Simulation summary

trigonal ZnS (P3m1, no. 156), +2% biaxial strain in the (11-20) plane, other dimensions held
functional: r²SCAN+rVV10
strain energy per atom: 8.794 meV per atom
average in-plane stress (tensile positive): 3.498 GPa

orthorhombic Al2InB2N5 (Imm2, no. 44), -3% uniaxial strain along [001]
functional: MACE-MPA-0+D3(BJ) (machine-learned potential)
strain energy per atom: 7.042 meV per atom
axial stress under uniaxial loading (tensile positive): -7.763 GPa

rhombohedral Sn3TeSe5 (R3, no. 146), +0.75% biaxial strain in the (0001) plane
functional: rVV10
strain energy per atom: 0.530 meV per atom
average in-plane stress (tensile positive): 0.427 GPa

orthorhombic ordered Sc0.25Ga0.5Al0.25N (Pmm2, no. 25), +2% uniaxial strain along [100]
functional: SevenNet-l3i5 (machine-learned potential)
strain energy per atom: 3.246 meV per atom
axial stress under uniaxial loading (tensile positive): 4.214 GPa

LaNiO3 (Imma), +1.5% shear strain between [010] and [001]
functional: PET-MAD-S 1.6 (machine-learned potential)
strain energy per atom: 0.737 meV per atom
shear component of the stress tensor: 1.371 GPa

c-Zr3N4 (I-43d, no. 220), +1% biaxial strain in the (110) plane
functional: r²SCAN+D3(BJ)
strain energy per atom: 2.667 meV per atom
average in-plane stress (tensile positive): 3.775 GPa

Rh2In3 (P-3m1), -2.4% uniaxial strain along [0001]
functional: PET-OMat-S (machine-learned potential)
strain energy per atom: 5.837 meV per atom
axial stress under uniaxial loading (tensile positive): -4.206 GPa

hexagonal ordered Si0.5Ge0.5 (P6_3mc, no. 186), +1% biaxial strain in the (10-10) plane, other dimensions held
functional: PBEsol
strain energy per atom: 2.654 meV per atom
average in-plane stress (tensile positive): 1.959 GPa